DFT results

compound, symmetry, system, functional, remark, result
rhombohedral zinc hexafluorogermanate, R-3, electron carriers, HSE06 with spin–orbit coupling, -, thermopower at 600 K for a doping level of 1e+18 cm⁻³ -502 μV/K; thermopower at 600 K for a doping level of 1e+19 cm⁻³ -306 μV/K; thermopower at 600 K for a doping level of 1e+20 cm⁻³ -130 μV/K
tetragonal CuBaTeF, P4/nmm, hole transport, r2SCAN with spin–orbit coupling, "The undoped crystal's own electrons and holes change the coefficient by 10 μV/K or more up to 10¹⁸ per cm³ at 900 K, and the second set's often at heavier doping and lower temperature too. Those values hang on the gap, and on giving electrons and holes the same relaxation time. r2SCAN usually makes a gap too narrow. HSE06 gives these bands a gap of 1.72 eV", thermopower at 600 K for a doping level of 1e+18 cm⁻³ 576 μV/K; thermopower at 600 K for a doping level of 1e+19 cm⁻³ 378 μV/K; thermopower at 600 K for a doping level of 1e+20 cm⁻³ 190 μV/K; thermopower at 600 K for a doping level of 1e+21 cm⁻³ 78 μV/K
rhombohedral La4Ca3O9, R3, hole transport, r2SCAN with spin–orbit coupling, -, thermopower at 600 K for a doping level of 1e+18 cm⁻³ 768 μV/K; thermopower at 600 K for a doping level of 1e+19 cm⁻³ 569 μV/K; thermopower at 600 K for a doping level of 1e+20 cm⁻³ 371 μV/K; thermopower at 600 K for a doping level of 1e+21 cm⁻³ 175 μV/K
monoclinic bismuth oxyselenide, C2/c, electron carriers, HSE06 with spin–orbit coupling, -, thermopower at 600 K for a doping level of 1e+18 cm⁻³ -518 μV/K; thermopower at 600 K for a doping level of 1e+19 cm⁻³ -322 μV/K; thermopower at 600 K for a doping level of 1e+20 cm⁻³ -143 μV/K; thermopower at 600 K for a doping level of 1e+21 cm⁻³ -43 μV/K